Computed values

Task: estimate the PBE0-D3(BJ) on r2SCAN+rVV10 geometries result for the reaction Al-O + CH3OH → Al-OCH3 + H-O of one molecule with one Al-O bond in Al₂O₃ (amorphous) (one bond selected for low ETS, r = 2.08 Å, CN(attacked Al) = 5 O, CN(leaving O) = 3 Al, θ(Al–O–Al) = 88° and 125° relative to the bond) (remark: barely checked against measurements; a learned potential made the glass; other bonds change too; probably about 0.2 eV too low, to judge by coupled cluster on molecules; the search is unsure in glasses with a metal; next to no barrier is left with zero-point energy; the attacked bond doesn't fully break; a higher saddle may lie on the way).
Answer: activation barrier (from the molecule's lowest state beside the bond) 0.06 eV